Y$_{3}$IrNi$_{2}$Al$_{3}$ [P$\bar{6}$2m]
functional: HSE06
remark: doubtful: it includes the strain energy of another functional's geometry
energy of formation: -0.75 eV per atom

(11$\bar{2}$0) Ru$_{2}$PtNi surface [R3m], 4.0 Å slab
functional: SOGGA
density of states within about 0.2 eV of the Fermi level: 1.614 states/eV per atom

ordered Na$_{0.25}$Li$_{0.75}$O [C2/m]
functional: PBEsol
calculated band gap: 1.98 eV

(010) TaPt$_{5}$ surface [Cmmm], 5.9 Å slab
functional: HSE06
calculated band gap: 0.00 eV

(100) Cs$_{2}$PdH$_{4}$ surface [P4$_{2}$/mnm], 15.3 Å slab
functional: rSCAN
ionization potential: 4.24 eV

(11$\bar{2}$0) KPtF$_{6}$ surface [R$\bar{3}$m], 11.4 Å slab
functional: SevenNet-l3i5 (machine-learned potential)
surface energy: 0.07 J/m²

TaNb$_{6}$In [Pm$\bar{3}$], Ag dopant on an In site (Ag$_{\mathrm{In}}$), 1 in every 4 substituted
functional: HSE06
density of states within about 0.4 eV of the Fermi level: 0.837 states/eV per atom

WMo$_{2}$VS$_{8}$ [P$\bar{6}$m2], neutral O interstitial (O$_{\mathrm{i}}$), simulation box of 36 atoms
functional: r2SCAN+D3(BJ)
largest shift of a host atom: 0.804 Å

Na$_{3}$CrSiCO$_{7}$ [P2$_{1}$/m]
functional: PBEsol+DMFT
largest lasting moment of a d shell in the paramagnet: 2.945 μB
largest instantaneous moment of a d shell: 3.074 μB

(110) Pd$_{4}$Te surface [P$\bar{4}$2$_{1}$c], 15.2 Å slab
functional: HSE06
density of states within about 0.2 eV of the Fermi level: 0.489 states/eV per atom

SnGe9Si2 [Cm], neutral Si-on-Ge antisite (site 8 of 9), 36-atom cell
functional: r2SCAN0
calculated widest gap near the Fermi level: 1.192 eV
calculated gap between filled and empty levels: 1.192 eV

(110) PdAg$_{2}$GaF$_{6}$ surface [P$\bar{1}$], 9.7 Å slab
functional: PBEsol
remark: doubtful: the cells may differ in a second way, such as a distortion that only some of them made, so their differences needn't come from the stated change
density of states within about 0.2 eV of the Fermi level: 0.333 states/eV per atom

(100) Ag$_{2}$ZnIn surface [I4/mmm], 6.2 Å slab
functional: r²SCAN
surface energy: 0.86 J/m²

Pd$_{4}$Au$_{4}$Bi, (100) film, around 9 Å in thickness, indices relative to the ordered structure's axes, outermost Au exchanged for Cd
functional: EV93
calculated band gap: 0.00 eV

Ge [P4$_{3}$2$_{1}$2], Rh on a lattice site (Rh$_{\mathrm{Ge}}$) (site 2 of 2), 1 in every 24 substituted
functional: PBEsol
lattice constant a: 5.987 Å
lattice constant c: 6.545 Å
mean distance from the doped site to its 4 nearest neighbours: 2.469 Å
change in volume per atom: -3.747 %

Pt$_{2}$Si [P31m], vanadium dopant on a Pt site (4-fold site), 1 in every 18 substituted
functional: PET-OMat-S (machine-learned potential)
substitution energy: 1.02 eV

Ni6In2SnSb [P-6m2], (11-20) surface, 8.3 Å film
functional: MS1
remark: doubtful: it includes the strain energy of another functional's geometry
surface energy: 1.25 J/m²

CaIr$_{2}$GaSi, (100) film, around 8 Å in thickness, indices relative to the ordered structure's axes, outermost Ca exchanged for Sr
functional: PBEsol
remark: doubtful
density of states within about 0.2 eV of the Fermi level: 0.440 states/eV per atom

Sn4GeSi7 [P1], Ga substituting for Sn (site 2 of 4), 1 in 12
functional: LDA
remark: doubtful: it includes the strain energy of another functional's geometry
substitution energy: -0.29 eV

Tl2PtCl6 [Fm-3m], (111) surface, 11.2 Å film
functional: PBEsol
electron affinity: 5.07 eV

In4N3P [Pm], C substituting for N (site 2 of 3), 1 in 12
functional: LDA
remark: doubtful
net spin moment of the cell: 0.111 μB
largest spin moment on one atom: 0.018 μB

(11$\bar{2}$0) IrCo surface [P$\bar{6}$m2], 5.3 Å slab
functional: HSE06
density of states within about 0.2 eV of the Fermi level: 0.399 states/eV per atom
spin polarisation near the Fermi level: -35.03 %
largest spin moment on one atom: 2.319 μB

Y3ZrRh4 [P4/mmm], neutral Y vacancy (14-fold site), 32-atom cell, from the pure elements
functional: HSE06
remark: doubtful: it includes the strain energy of another functional's geometry
defect formation energy: 3.19 eV

Si$_{3}$CSn$_{2}$ [Cm], neutral missing Si atom (v$_{\mathrm{Si}}$) (site 3 of 3), simulation box of 36 atoms
functional: PBEsol
density of states within about 0.4 eV of the Fermi level: 0.216 states/eV per atom